Simulation summary

Q: What does r2SCAN meta-GGA give for Bi4Rh6Sr (space group P-6m2, hexagonal)?
A: The formation energy from the elements is -0.2 eV atom⁻¹.

Task: estimate the r2SCAN+rVV10 result for SnRa5SbI3 (space group Cm, monoclinic).
Answer: formation energy from the elements -1.4 eV atom⁻¹

Task: estimate the r2SCAN meta-GGA result for ReGd2C2 (space group Pnma, orthorhombic).
Answer: formation energy from the elements -0.5 eV atom⁻¹

Q: What does r2SCAN meta-GGA give for BeCaH4 (space group I41/a, tetragonal)?
A: The formation energy from the elements is -0.4 eV atom⁻¹.